Crystal, Symmetry, Case, Theory, Remark, Work function [eV]
Ta5Ga3, -, "slab model of the (100) surface, roughly 10 angstroms thick", hybrid DFT (HSE06), -, 4.43
trigonal PtCu4Ga, P-3m1, "(10-10) surface, t_film = 10.8 Å", AM05, -, 4.62
ZrPt8, I4/mmm, "(110) surface, 11.9 Å film", hybrid DFT (HSE06), -, 5.43
tetragonal NbIr8, I4/mmm, "(110) surface, t_film = 11.6 Å", DFT (r2SCAN), -, 5.25
Mg5Zn, R32, "(10-10) surface, 7.7 Å film", hybrid DFT (HSE06), -, 3.65
rhombohedral V4Mo3, R-3m, "(0001) surface, t_film = 6.2 Å", DFT-PBEsol, -, 3.85
hexagonal Zr6SnBi2, P-62m, "(10-10) surface, t_film = 6.7 Å", DFT-PBEsol, -, 3.76
La2O, P4/mmm, "(110) surface, 7.7 Å film", DFT (r2SCAN), -, 2.44
monoclinic Ti2Te3, C2/m, "(100) surface, t_film = 6.0 Å", DFT (LDA), -, 4.69
VPd, P4/nmm, "(100) surface, 13.8 Å film", hybrid DFT (HSE06), "doubtful: a missing or small moment may come from starting with too little spin, or none", 3.99
tetragonal Nb4CrN5, I4/m, "(100) surface, t_film = 3.4 Å", hybrid DFT (HSE06), doubtful, 2.79
rhombohedral Cu3Si2, R-3m, "(10-11) surface, t_film = 4.6 Å", vdW-DF-C09, doubtful, 4.33
tetragonal Nb5W2, I4/mmm, "(100) surface, t_film = 8.0 Å", optPBE-vdW, -, 4.01
monoclinic LaHfNbN3, P21/m, "(100) surface, t_film = 11.1 Å", HSE03, -, 3.07
monoclinic PtGeSb, P21/c, "(010) surface, t_film = 12.9 Å", DFT (r2SCAN), -, 4.76
orthorhombic MgNi5, Cmmm, "(100) surface, t_film = 10.7 Å", r²SCAN+rVV10, -, 4.48
tetragonal Sc5RhGa4, P4/mmm, "(110) surface, t_film = 4.7 Å", DFT-PBEsol, -, 3.63
trigonal MgLaPd2Ge2, P-3m1, "(10-10) surface, t_film = 15.0 Å", DFT-PBEsol, -, 4.47
cubic CaPtP, P213, "(110) surface, t_film = 8.7 Å", TASK, -, 2.14
VRh3, Pm-3m, "(311) surface, 4.5 Å film", DFT (r2SCAN), -, 4.87
ScHf3Pt2, -, "(110) film, about 8 Å thick (on the ordered crystal's own axes), with Li for the outermost Sc", hybrid DFT (HSE06), -, 3.48
rhombohedral V4Mo, R-3m, "(0001) surface, t_film = 4.3 Å", DFT-PBEsol, -, 3.71
cubic HfRhCuZn, F-43m, "(110) surface, t_film = 6.6 Å", DFT-PBEsol, -, 4.30
Mg2NiGa3, -, "slab model of the (010) surface, film thickness ~8 Å, plane indexed on the ordered lattice, In replacing the outermost Mg atoms", DFT (r2SCAN), doubtful, 4.18